water-induced Si–O bond scission in aqueous SiF$_3$-OSiH$_3$ (a molecular model of SiO$_2$), microsolvated with 1 extra H2O, in neat H2O, associative (via adduct) by ωB97M-V/SMD//B3LYP-D4 (remark: this method missed its lab check) → electronic energy of the reactant complex relative to the isolated reactants -20.1 kJ mol⁻¹, relative electronic energy of the first intermediate (adduct, separated reactants = 0) -34.7 kJ mol⁻¹, electronic energy of TS2 (2 H transfers) relative to the separated reactants 0.0 kJ mol⁻¹, relative electronic energy of the second intermediate (adduct, separated reactants set to zero) -21.4 kJ mol⁻¹, E$_{elec}$(TS3, Si–O cleavage) − ΣE_elec(isolated reactants) -12.1 kJ mol⁻¹, electronic energy of the post-reactive complex measured from the reactants at infinite separation -16.4 kJ mol⁻¹
cleavage of the Si–H bond in the silicon cluster model SiH(SiH$_3$)$_2$–H by HF in aqueous solution, no explicit water beyond the model, etchant concentration 1 mol·L⁻¹, direct mechanism, no adduct formed by LC-ωPBE-D3(BJ)/SMD//B3LYP-D4 (remark: this method missed its lab check) → Gibbs free energy of the reactant complex relative to the separated reactants at 25 °C 20.4 kJ mol⁻¹, ΔG‡ vs. separated reactants (Si–F formation, Si–H cleavage, H transfer, 25 °C) 171.4 kJ mol⁻¹, Gibbs free energy of the product complex relative to the separated reactants at 25 °C -55.9 kJ mol⁻¹
4H-SiC:Mn (P63mc, [Mn] = 3.0×10²¹ cm⁻³, 6.25% of C sites), neutral charge state, periodic dopant images, hexagonal site coordinated by 4 Si, cell held at the pristine r2SCAN lattice, point symmetry m (Cs), SOC neglected by TASK on r2SCAN geometries (remark: not checked against measurements; another form is close in energy, and other methods may prefer it) → calculated mean position of the third-lowest in-gap impurity band in the majority-spin channel above E$_v$ 0.930 eV, calculated bottom of the third-lowest majority-spin impurity band in the gap (above the valence band edge) 0.64 eV, calculated top of the third-lowest majority-spin impurity band in the gap (above the valence band edge) 1.12 eV, band filling of the third-lowest majority-spin defect band in the gap 100 %, share on Mn of the third-lowest majority-spin impurity band in the gap 81 %, share on Mn's neighbors of the third-lowest majority-spin impurity band in the gap 6 %
Al-N bond breaking by HF2⁻(aq) in AlN modeled as an AlCl2(H2O)-NHAl(OH)2(H2O) cluster, extra explicit waters: 3, etchant: 1 M, path: new group binds to the metal first by ωB97M-V/SMD//B3LYP-D4 (remark: this method missed its lab check; the metal has fewer neighbors than in many solids, so may react far more easily than its film; the metal may hold too few waters; ωB97M-V's barriers on metals are below measured ones; forms with a further bridge, which can be much lower, were left out) → activation free energy at 25 °C (largest rise from the reactants or any earlier minimum) 43.7 kJ mol⁻¹, log10 of the per-bond transition state theory rate in s⁻¹ at 25 °C in 1 M etchant 5.1
orthorhombic strontium bismuth tantalate (Cmc2$_1$), fluorine interstitial defect (F$_{\mathrm{i}}$) by DD-RSH-CAM (remark: the guest may have taken a host atom's site; this charge state isn't settled) → distance between F and its nearest neighbor Ta in the +5 charge state 1.98 angstrom, distance between F and its nearest neighbor Ta in the +4 charge state 1.96 angstrom, distance between F and its nearest neighbor Ta in the +1 charge state 2.15 angstrom
In-Ga-Zn oxide (amorphous, 5:1:3 metal atomic ratio), random O atom, no defects by LAK with a full core hole on r2SCAN geometries (remark: such values missed their lab check; a learned potential made the glass) → mean O K-edge centroid energy for 48 sites (528–548 eV window, 1 eV broadening, calibrated against the experimental ZnO peak) 538.40 eV, O K-edge XANES centroid energy (min. of 48 sites, range 528–548 eV, broadening 1 eV, calibrated to the expt. ZnO peak) 537.92 eV, spectral centre of mass of the O K-edge absorption (528 to 548 eV, 1 eV smearing, calibrated using the measured peak of ZnO, maximum among 48 sites) 538.84 eV, 1σ(E$_{centroid}$) for O K-edge XAS over 48 sites 0.24 eV, site-averaged O K-edge NEXAFS centroid for the 6 atoms with a first coordination shell of 2 In and 1 Ga (528–548 eV window, 1 eV broadening, calibrated to the experimental peak position of ZnO) 538.48 eV
freestanding anatase-phase (I41/amd) TiO$_2$ nanosheet with (101) faces and 6 cation layers, (2×1) slab cell, clean, 1 Al-for-Ti and 1 F-for-O substitutions per 39 Å² surface unit cell, dopants in the surface cation plane by r2SCAN on r2SCAN+rVV10 geometries (remark: the same calculation in r2SCAN+rVV10 missed its lab check) → energy change on moving Al from the slab center to the given site (negative if downhill) -0.195 eV per Al
decomposition of surface-bound CCCHO to surface-bound CHCC and oxygen adatom on Ir(100) by harmonic transition-state theory on rev-vdW-DF2 (remark: this method missed its lab check on barriers) → log10 of the forward rate coefficient in s⁻¹ at 200 °C 4.1, log10 of the forward rate coefficient in s⁻¹ at 300 °C 5.6, log10 of the forward rate coefficient in s⁻¹ at 400 °C 6.7, log10(k$_{rev}$/s⁻¹) at 300 °C, per site at unit coverages 8.3